According to DFT (PBEsol), CaSrBa₂Se₄ (P2/m) has a V/N of 31.2 Å³ per atom.

According to PBEsol+DMFT, TiCu₃NaS₄ (P4̄3m) has a maximum long-time d-shell magnetic moment in the paramagnetic phase of 0.038 μB and a largest unscreened (instantaneous) d-shell local moment of 1.527 μB.

According to rigid-ion Morse (force field), SrBa₇O₈ (P6̄m2) has an isotropic aggregate V_S of 2.138 km s⁻¹ and a Debye temperature from elastic constants of 259.9 K.

At the DFT (PBEsol) level, Ta5W (P-3m1) (at 4 GPa) shows a V/N of 17.0 Å³ per atom.